Computed values

h-boron nitride, B vacancy, at the measured lattice, charge -2, spin 1/2, about Cs symmetry, nucleus: B with 3 N at 1.39 to 1.47 Å, 1.39 Å from the atom with the most spin, mean of 2 alike
functional: r²SCAN on HSE06 geometries
CQ(¹¹B): 3.60 MHz
Voronoi spin population of the atom: -0.006 electrons

diamond cubic elemental silicon [Fd-3m], Cr-B pair (Crᵢ–B_Si), charge 0, spin 5/2, about C3v symmetry, nucleus: B with 4 Si at 2.07 to 2.17 Å and 1 Cr at 2.25 Å, part of the defect, 2.25 Å from the atom with the most spin
functional: r²SCAN on HSE06 geometries
CQ(¹¹B): -0.67 MHz
Voronoi spin population of the atom: 0.077 electrons

zinc-blende SiGe [F-43m], B on Si's site next to a vacancy of Si, an ordered alloy, charge 0, spin 1/2, about Cs symmetry, nucleus: B with 4 Ge at 2.07 to 2.18 Å, part of the defect, 6.01 Å from the atom with the most spin
functional: r²SCAN on HSE06 geometries
CQ(¹¹B): 0.53 MHz
Voronoi spin population of the atom: 0.006 electrons

monoclinic hafnium(IV) oxide, B dopant on a Hf site, charge 0, spin 1/2, about C1 symmetry, nucleus: B with 3 O at 1.37 to 1.40 Å and 1 Hf at 2.54 Å, part of the defect, 3.39 Å from the atom with the most spin
functional: HSE06
CQ(¹¹B): 3.46 MHz
quadrupole asymmetry parameter: 0.13
Voronoi spin population of the atom: 0.000 electrons

β-trisilicon tetranitride, O-B pair (O_N–B_Si), charge -1, spin 1/2, on the N site with 3 Si at a mean 1.74 Å, about C1 symmetry, nucleus: B with 3 N at 1.52 to 1.55 Å and 1 Si at 2.27 Å, part of the defect and with the most spin
functional: r²SCAN on HSE06 geometries
remark: this charge is never the stable one
CQ(¹¹B): 0.32 MHz
Voronoi spin population of the atom: 0.499 electrons

4H-carborundum, B dopant on a C site, 4H polytype, charge 0, spin 1/2, on the quasi-cubic site of C, about C1 symmetry, nucleus: B with 4 Si at 1.92 to 1.99 Å, part of the defect and with the most spin
functional: r²SCAN on HSE06 geometries
CQ(¹¹B): 1.77 MHz
Voronoi spin population of the atom: 0.294 electrons

alpha-quartz silicon(IV) oxide [P3₂21], Cu-B pair (Cuᵢ–B_Si), charge +1, spin 1/2, about C1 symmetry, nucleus: B with 4 O at 1.39 to 1.59 Å and 1 Cu at 2.53 Å, part of the defect, 2.53 Å from the atom with the most spin
functional: HSE06
CQ(¹¹B): -1.71 MHz
quadrupole asymmetry parameter: 0.80
Voronoi spin population of the atom: -0.002 electrons
PAW-sphere s spin population of the atom: -0.001 electrons
p-orbital spin population in the atom's PAW sphere: -0.002 electrons

disilicon dinitride oxide [Cmc2₁], B dopant on a Si site, charge +1, spin 1, about C1 symmetry, nucleus: B with 1 O at 1.42 Å and 3 N at 1.53 to 1.65 Å, part of the defect, 1.63 Å from the atom with the most spin
functional: HSE06
CQ(¹¹B): -1.07 MHz
quadrupole asymmetry parameter: 0.68
Voronoi spin population of the atom: -0.024 electrons
PAW-sphere s spin population of the atom: -0.007 electrons
p-orbital spin population in the atom's PAW sphere: -0.025 electrons